Crystal  Symmetry  Theory  Result
Sr$_{2}$Cd$_{2}$SbAs$_{2}$  C2/m  r²SCAN+rVV10  magnetization M 0.00 μB per atom
tetragonal As3 La1 Ni3 O1 Sr1  P4/nmm, tetragonal  DFT-PBEsol  lowest plasma frequency ω$_{p}$ along any direction 0.37 eV; ħω_p (largest principal component) 4.24 eV; Fermi velocity (RMS average) 4.17 10⁵ m/s; ρλ product 17.8 10⁻¹⁶ Ω m²; resistivity–mean free path product along the most favorable axis 11.9 10⁻¹⁶ Ω m²; spin polarization of the current (negative for minority spin) 0.0 %
NbW  Cmmm  DFT-r2SCAN  magnetization M 0.00 μB per atom
PdBi$_{2}$  Fm$\bar{3}$m  r²SCAN+rVV10  width of the hyperbolic energy window 0.00 eV; C* (CIE L*C*h) 5; color coordinate L* 84; a* (redness/greenness) -1; b* color value (+ yellow, − blue) -4; minimum ħω_p over polarizations 5.86 eV
Li$_{2}$GePo$_{3}$  Cmc2$_{1}$  r²SCAN with spin-orbit coupling  ΔE$_{valley}$ (VBM, r2SCAN) 0.000 meV
Tl$_{2}$CdSe$_{2}$  P$\bar{3}$m1  r²SCAN+rVV10  heat of formation -0.51 eV atom⁻¹
LiFeS$_{2}$  I$\bar{4}$2d  r²SCAN+rVV10  density 2.71 g/cc; energy relative to competing phases -18 meV/atom; cohesive energy 4.11 eV atom⁻¹
Ca$_{2}$MgN  R$\bar{3}$m  r²SCAN+rVV10  density 2.07 g/cc; energy relative to competing phases 58 meV/atom; cohesive energy 3.42 eV atom⁻¹; D(E$_{F}$) 0.31 per eV per atom
Li$_{2}$MgSn$_{2}$  I4/mmm  DFT-PBE  magnetization M 0.00 μB per atom
BaAg2SiS4  I222  r²SCAN+rVV10  magnetization M 0.00 μB per atom
Tl$_{4}$Al$_{3}$Ge$_{3}$O$_{12}$Br  P$\bar{4}$3n  DFT-r2SCAN  average volume per atom 19.4 Å³/atom
Co2O3  R-3c  DFT-r2SCAN  electron effective mass for density of states calculations 9.28 m_e; electron effective mass in the lightest direction 2.01 m_e; maximum directional electron effective mass 3.22 m_e; energy separation to the next conduction band at the CBM 0.29 eV; m*$_{DOS}$,h 8.05 m_e; smallest principal effective mass of holes 2.70 m_e